The sulfur–oxygen complex (S_{Si}–O_{i}) in elemental silicon (most favourable atomic arrangement for each defect charge) was studied in HSE06 hybrid DFT (remark: a charge isn't stable at this strain), where its (+2/+1) transition level above the valence band maximum under -2% biaxial (001) in-plane strain, for the lowest-energy orientation equals 0.371 eV.